Within binary-encounter-Bethe (BEB) theory on Hartree-Fock orbitals with an ωB97M-V threshold, gaseous Be(OH)2 (name: dihydroxoberyllium) (remark: not checked against measurements) is found to have a peak total electron-impact ionization cross section of 5.31 Å² and an electron energy at the peak of the ionization cross section of 90 eV.
Zr on Si's site in alpha-quartz SiO2 (P3221) was studied in r2SCAN with HSE06 band edges (remark: less sure for a partly filled d or f shell; the carriers may be the host's own; the host's gap may be too narrow), where its transition level above valence band (0/-2) equals 7.16 eV and its transition level below conduction band (0/-2) equals 0.63 eV.
An interstitial lithium atom in β-Ga2O3 (C2/m) (global-minimum configuration found for each charge state) was studied in DD-r2SCAN (remark: not checked against measurements), where its relaxation volume (charge +1, Fermi level at the valence band top) equals 5.6 Å³, its relaxation volume (charge +1, Fermi level at the conduction band bottom) equals 12.8 Å³, its slope of the formation energy with tensile biaxial strain in the (001) plane (charge +1, Fermi level at the valence band top) equals -149 meV/% and its slope of the formation energy with tensile strain under uniaxial stress along [100] (charge +1, Fermi level at the valence band top) equals -98 meV/%.
Within B2GP-PLYP-D3(BJ)//ωB97X-D3(BJ), Mn(CO)2⁻ formation through loss of neutral CO in DEA to gaseous Mn(CO)3 (remark: not checked against measurements; spin-contaminated; a ground state's spin is unsure) is found to have a thermochemical threshold energy at 0 K of 0.44 eV.
Within r2SCAN+rVV10, hexafluorobutadiene adsorbed on hydroxylated bixbyite Y2O3(111), with 3.1 bridging OH per nm² (molecular adsorbate, areal density 0.52 nm⁻²) (remark: at best metastable, as a reacted form is lower in r2SCAN+rVV10) is found to have a shortest bond from adsorbate C to surface Y of 2.61 Å, a shortest bond from adsorbate F to surface Y of 2.51 Å, a shortest bond from adsorbate C to surface O of 1.33 Å, a shortest hydrogen bond (O-H···F, from the surface's H to the acceptor) of 1.95 Å, a largest change in C-C bond length on adsorption of 0.187 Å and a largest change in C-F bond length on adsorption of 0.161 Å.
Within r2SCAN+rVV10, the etch step (*Si)GeHCl2 + HCl(g) → *SiH + GeHCl3(g) (HCl breaking the last Ge-Si back bond) on Si(111), with one H on each top Si atom (1.15 nm² cell) (remark: this method missed its lab check on barriers) is found to have an activation barrier (from the adsorbed state) of 1.95 eV, a transition-state energy (relative to the separated reactants) of 1.70 eV and a reverse barrier (from the adsorbed products) of 2.01 eV.
one W adatom on free-standing graphene with an alternating N,O rim-substituted divacancy (4 substituted sites) was studied in HSE06+rVV10 on r2SCAN+rVV10 geometries (remark: the same calculation in r2SCAN+rVV10 missed its lab check), where its energy relative to the free atom (at the transition state for passing through) equals -2.76 eV and its energy relative to an adatom on the pristine sheet (at the transition state for passing through) equals -2.21 eV.
Within scalar-relativistic r2SCAN, an isolated pair of neutral V and Ag atoms (lowest electronic state found, the interaction energy over the bare nuclei's repulsion) (remark: not checked against measurements) is found to have a screening function (0.6 Å apart) of 0.0388, a screening function (0.7 Å apart) of 0.0252 and a screening function (0.8 Å apart) of 0.0168.
Within r2SCAN-D4//ωB97X-D3(BJ), the gas-phase dissociation Mn(OAc) → Mn + OAc (remark: not checked against measurements) is found to have a bond dissociation energy at 0 K of 3.92 eV.
polar orthorhombic (Pca21) ZrO2 with Al on 6.25% of the cation sites and compensating vacancies on 1.56% of the O sites (stress-free, one quasi-random Zr30Al2O63 cell, uniform polarization reversal through the tetragonal structure) was studied in HSE06 on r2SCAN+rVV10 geometries (remark: not checked against measurements; the reversed state isn't stable), where its barrier to reach the tetragonal phase equals 11.4 meV per formula unit.
Cr on Au's site at the coherent twin boundary on (111) in cubic Au (Fm-3m) was studied in PBEsol on r2SCAN geometries (remark: not checked against measurements), where its segregation energy (on the site nearest the fault plane, negative if bound) equals 0.040 eV and its segregation energy (on the lowest site near the fault, negative if bound) equals 0.011 eV.
Within HSE06 hybrid DFT, gallium-site manganese in monoclinic InGaZnO4 (P2/m) (Ga and Zn ordered in rows, charge +1, spin 3/2, about Cs symmetry, nucleus: In with 6 O at 2.15 to 2.33 Å, 3.65 Å from the atom with the most spin) is found to have a quadrupole coupling eQVzz/h of ¹¹⁵In of 242 MHz, a field-gradient asymmetry η of 0.51, a net spin on the atom (in its Voronoi cell) of 0.003 electrons, a net s spin on the atom (in its PAW sphere) of 0.001 electrons and a net p spin on the atom (in its PAW sphere) of 0.002 electrons.
Within RPA+rSE@PBEsol//r2SCAN+rVV10, HF adsorbate on a bare diamond(100) slab, symmetric (2×1) dimer reconstruction (molecular adsorbate, areal density 0.99 nm⁻²) (remark: not checked against measurements; probably bound too strongly, as single excitations are large) is found to have an adsorption energy (negative if bound) of -0.16 eV.
A free-standing 1.45 nm thick (111) film of cubic Cu (Fm-3m) (7 ML, T = 300 K, I ∥ [1-21]) was studied in PBEsol on rescaled r2SCAN geometries (remark: not checked against measurements), where its ballistic conductance per width equals 21.2 G₀/nm, its ballistic conductance per cross-sectional area equals 1.14 ×10¹⁵ S/m², its ratio to the bulk's ballistic conductance per area equals 1.00 and its ratio to the bulk's conductivity (at the same constant relaxation time) equals 0.967.
gaseous TaCl4(OSiH3)⁻ (doublet, anion of: tetrachloro(siloxo)tantalum) was studied in ωB97X-D3(BJ), where its highest Hirshfeld spin population on one Cl atom equals 0.07 and its Hirshfeld spin population on the siloxo ligand equals 0.01.
Within rev-vdW-DF2, ring opening of adsorbed cyclo[CCCCHCH] to adsorbed CCHCHCC on Al-terminated RuAl(100) is found to have a C-C distance in the transition state (breaking bond) of 2.24 Å, a magnitude of the transition state's imaginary frequency (rigid slab) of 251 cm-1, a net Bader charge on the adsorbate in the transition state of -3.04 e and a zero-point correction to the forward barrier of -0.10 eV.
the reaction Ta((CH3)3CN)(N(CH3)2)3(g) + 4 SiH3Cl(g) → TaSi2(s) + CH3C(CH2)CH3(g) + 2 CH3NCH2(g) + 2 SiCl2(g) + 2 HCN(g) + 19/2 H2(g) was studied in optB88-vdW//rev-vdW-DF2 (remark: this method missed its lab check, putting depositions too far uphill), where its electronic reaction energy equals 9.45 eV, its reaction free energy with each gas at 1 bar (200 °C) equals 0.75 eV, its reaction free energy with each gas at 1 bar (300 °C) equals -0.78 eV and its reaction free energy with each gas at 1 bar (400 °C) equals -2.32 eV.
Within r2SCAN+rVV10, Ba-substituted polar orthorhombic ZrO2 with Ba on 3.12% of cation sites and 1.56% of the O sites vacant to compensate it (no applied stress, one SQS realization with cell contents Zr31BaO63) is found to have an effective coordination number of Ba of 7.0, a mean bond length of Ba of 2.600 Å, an effective coordination number of Zr of 6.6, a mean bond length of Zr of 2.144 Å, an effective coordination number of O of 3.3 and a mean bond length of O of 2.143 Å.
A defect pair of an oxygen monovacancy and an oxygen monovacancy in monoclinic ZrO2 (charge +1, spin 1/2, on the O site with 4 Zr at a mean 2.21 Å and the O site with 3 Zr at a mean 2.09 Å, about C1 symmetry, nucleus: Zr with 7 O at 2.05 to 2.28 Å, 6.3 Å from the atom with the most spin) was studied in HSE06 hybrid DFT (remark: not checked against measurements; the sign means little, as η is near 1), where its quadrupole coupling eQVzz/h of ⁹¹Zr equals 27.1 MHz and its field-gradient asymmetry η equals 0.98.
Within CCSD(T)//ωB97X-D3(BJ), the gas-phase ion-pair formation e⁻ + IrS3 → IrS2⁺ (rearranged) + S⁻ + e⁻ (remark: not checked against measurements; some of this molecule's thresholds have a large triples correction; a ground state's spin is unsure) is found to have a thermochemical threshold energy at 0 K of 10.72 eV.
Within rev-vdW-DF2 on r2SCAN+rVV10 geometries, the reaction Si-O + NH3 → Si-NH2 + H-O of one molecule with one Si-O bond in borophosphosilicate glass with three B and two P to 14 Si (modelled as Si28B6P4O75) (at one 1.64 Å bond picked as typical, with the attacked Si bonded to 4 O, and the leaving O to 2 Si at an angle of 128° to the bond) (remark: the same calculation in r2SCAN+rVV10 missed its lab check on reaction energies; the glass is a bond-switching model) is found to have a reaction energy (from the free gas and the empty glass, negative if favourable) of 0.78 eV.
the reaction CCHCHCHC* → CHCHCHC* + C* on Al/Sc-terminated Al3Sc(111) was studied in optB88-vdW//rev-vdW-DF2 (remark: not checked against measurements; an adsorbed atom has sunk below the surface), where its reaction energy (each species adsorbed separately) equals -0.42 eV.
Within r2SCAN+rVV10, an interstitial ruthenium atom in hexagonal CdSe (remark: the spin is unsure; a lower state may be missing) is found to have a unpaired electrons (charge +2) of 0.0, a unpaired electrons (charge +1) of 3, a unpaired electrons (charge 0) of 2, a local moment on the Ru atom (charge +1, in its PAW sphere) of 2.52 μB and a local moment on the Ru atom (charge 0, in its PAW sphere) of 1.76 μB.
Within r2SCAN+rVV10, wurtzite GaN with Sc on 16.7% of the cation sites, with the dopants filling adjacent basal planes in turn (stress-free, Ga40Sc8N48 cell) is found to have a mean Bader charge of Ga of 1.66 e, a mean Bader charge of Sc of 1.87 e and a mean Bader charge of N of -1.69 e.